DFT results

compound & symmetry & functional & result \\
\hline
orthorhombic CaO4S & Pmn2_1, orthorhombic & DFT (PBEsol) & lowest optical phonon at the zone centre (negative if imaginary) 89.35 cm⁻¹ \\
rhombohedral CdS2Sc & R-3m, rhombohedral & HSE06 hybrid DFT & lowest optical phonon at the zone centre (negative if imaginary) 29.88 cm⁻¹ \\
monoclinic HfPtSe2Te2 & Pm, monoclinic & r²SCAN+D3(BJ) & lowest optical phonon at the zone centre (negative if imaginary) 52.47 cm⁻¹ \\
orthorhombic ordered Sn0.25Si0.75 & Pmn2_1, orthorhombic & DFT (PBEsol) & lowest optical phonon at the zone centre (negative if imaginary) 59.19 cm⁻¹; mean lattice thermal conductivity at 300 K 34.27 W/(m K); mean lattice thermal conductivity at 300 K with a single isotope of each element 37.33 W/(m K) \\